First-principles data

BiKLaRbSe₄ in P2/m | vdW-DF3-opt1 | energy relative to the composition-weighted average of Rb₂LaBiSe₄ and K₂LaBiSe₄ in their P2/m forms: 6.318 meV per atom